Calculated properties

Magnesium-site gallium adjacent to a magnesium monovacancy in MgO (charge 0, spin 1/2, about Cs symmetry, nucleus: Mg with 6 O at 2.01 to 2.23 Å, 2.23 Å from the atom with the most spin) was studied in PBEsol on HSE06 geometries (remark: HSE06, which gave the structure, may spread the hole too far), where its ²⁵Mg NQCC equals 2.51 MHz and its Voronoi spin population of the atom equals 0.006 electrons.